Computed values

Crystal	Space group	System	Method	Remark	Long-time d-shell moment in the paramagnet (maximum over sites) [Bohr magnetons]	Highest instantaneous on-site magnetic moment of the d electrons [Bohr magnetons]
NaRhSe2	R-3m	neutral Se-on-Rh antisite, 28-atom cell	PBEsol+DMFT	-	0.054	1.165
YSi3	I4/mmm	Mn on the Y site (17-fold site), 1 of 8 replaced	PBEsol+DMFT	-	3.624	3.757
MnFe2Ni	P4mm	(110) surface, 3.4 Å film	PBEsol+DMFT	-	3.759	3.864
MnPtSe2S2	P2/m, No. 10	-	PBEsol+DMFT	not the ground state	3.327	3.543